First-principles data

With GGA-PBEsol, we obtain for B replacing N (B_{N}) in B1 zirconium(III) nitride (25% B substitution) a lattice constant a of 4.621 Å, an average distance from the impurity site to the 6 nearest atoms of 2.310 Å and a lattice volume change on a per-atom basis of 4.415 %.